Simulation summary

Q: What does GFN1-xTB (tight binding) give for trigonal As1 In3 P2 [P3m1, No. 156] (biaxially strained by -0.75% in the (0001) plane)?
A: The lowest optical phonon at the zone centre (negative if imaginary) is 28.64 cm⁻¹.

Q: What does RPBE+U give for ZnSiN2 [R3m]?
A: The hole mass (harmonic mean over directions) is 0.671 m_e.